Simulation summary

When the (101) facet of Sc₄HfCu₅ (P4/mmm) (9.4-Å-thick slab) is calculated with MS1, the workfunction is 3.60 eV.

When the (110) facet of half-Heusler HoPdBi (4.7-Å-thick slab) is calculated with DFT-r2SCAN, the workfunction is 3.81 eV.

When the (11-20) facet of SrLaZn₂Si₂ (P-3m1) (4.2-Å-thick slab) is calculated with DFT-HSE06, the workfunction is 2.97 eV.

We ran DFT-r2SCAN on the (11-20) surface of ZrTiAs2 (P-3m1) (3.7 Å film) (remark: doubtful) and found that its workfunction is 4.79 eV.

We ran HSEsol+SOC on the (0001) surface of CoPt2Al4 (R-3m) (20.3 Å film) (remark: doubtful) and found that its workfunction is 4.39 eV.

We ran DFT-HSE06 on the (100) facet of Zr₂Al₃ (Fdd2) (9.6-Å-thick slab) and found that its workfunction is 3.88 eV.

We ran DFT-HSE06 on the (10-11) facet of Au₄InGa₂ (R-3m) (3.6-Å-thick slab) and found that its workfunction is 4.40 eV.

When the (10-10) facet of V₂Mo₃Cr₄ (P-3m1) (14.5-Å-thick slab) is calculated with DFT-PBEsol, the workfunction is 4.12 eV.

We ran HISS on the neutral V_Sb defect (site 3 of 4) in a sheet of ordered Sb₂S₀.₅Te₂.₅ (cell size N_atoms = 20) (remark: doubtful) and found that its workfunction is 5.55 eV.

When the (110) surface of Hf2RuRh (Fm-3m) (9.1 Å film) is calculated with DFT (LDA), the workfunction is 4.50 eV.

When the (010) facet of Sc₃SiTe₂ (C2/m) (6.0-Å-thick slab) is calculated with DFT-HSE06, the workfunction is 3.72 eV.

When the (010) facet of Y₅ZrN₆ (C2/m) (5.1-Å-thick slab) is calculated with r2SCAN+SOC, the workfunction is 2.27 eV.